Simulation summary

| formula | symmetry | system | theory | remark | energy gap E$_g$ of the r²SCAN calculation used as input to G₀W₀ [eV] |
|---|---|---|---|---|---|
| Cd4ZnO5 | Cmc21 | - | derived from DFT (r²SCAN) | - | 0.28 |
| Ag4TeSe2 | C2/m | - | derived from DFT (r²SCAN) | - | 0.10 |
| delafossite SmCuO$_2$ | - | - | derived from DFT (r²SCAN) | 4f levels left out | 2.77 |
| KInTe$_2$ (potassium indium telluride) | I4/mcm, no. 140 | - | derived from DFT (r²SCAN) | - | 1.41 |
| ordered CdSe$_{0.75}$S$_{0.25}$ | Pmn2$_1$, no. 31 | - | derived from DFT (r²SCAN) | - | 1.22 |
| bridgmanite (MgSiO$_3$) | - | - | derived from DFT (r²SCAN) | - | 6.88 |
| CsTb$_2$CuSe$_4$ (cesium terbium copper selenide) | Cmcm, no. 63 | - | derived from DFT (r²SCAN) | 4f levels left out | 1.13 |
| K2HgGeTe4 | I-42m | - | derived from DFT (r²SCAN) | - | 0.49 |
| TiV$_2$O$_4$ (titanium vanadium oxide) | Fd$\bar{3}$m, no. 227 | start: r²SCAN | DFT (r²SCAN) | - | 0.87 |
| CaVO2 | R-3m | start: r²SCAN | DFT (r²SCAN) | - | 2.01 |
| Sr$_2$P$_2$Se$_6$ | P2$_1$/c, no. 14 | - | derived from DFT (r²SCAN) | - | 2.64 |
| InVO$_3$ (indium vanadium oxide) | Pnma, no. 62 | start: r²SCAN | DFT (r²SCAN) | - | 0.43 |
| AgCdAlTe$_3$ (silver cadmium aluminum telluride) | Cm, no. 8 | - | derived from DFT (r²SCAN) | - | 0.95 |
| Ag$_4$Bi$_2$O$_5$ (silver bismuth oxide) | Pnna, no. 52 | - | derived from DFT (r²SCAN) | - | 2.03 |
| Ba$_2$NbO$_3$N | Cmcm, no. 63 | - | derived from DFT (r²SCAN) | - | 0.98 |
| RhSnTe (rhodium tin telluride) | P2$_1$/c, no. 14 | - | derived from DFT (r²SCAN) | - | 0.24 |